[PBEsol ΔSCF on r2SCAN+rVV10 geometries] clean (001) face of TiSi₂ in the C54 structure, Ti atom (in Cl3Ti; bonded to 3 Cl, and to 2 Si and 2 Ti of the surface) of reacted TiCl4 (split into Cl3Ti (on Si and Ti) and Cl (on Ti)), adsorbed at a surface density of 0.64 × 10¹⁴ per cm² (remark: not checked against measurements; the thin slab distorts; the surface is metastable, as it has a lower form; other products may be lower; less sure for a transition metal in a compound): Ti 2p3/2 chemical shift from titanium bonded to 4 Cl in the free TiCl₄ molecule, vacuum-referenced by adding the adsorbate-free surface's work function = -6.34 eV
[RPBE ΔSCF on r2SCAN+rVV10 geometries] bare, unpassivated (100) TiN, surface Ti atom (bonded to 5 N, and to 2 N of the adsorbate; 0.2 Å above the adsorbate-free surface's top heavy atom) beside intact adsorbed N2O, adsorbed at a surface density of 0.86 × 10¹⁴ per cm² (remark: its lab check passed, but had no case like this; at best metastable, as a reacted form is lower): Ti 2p3/2 CLS relative to the substrate component = 0.26 eV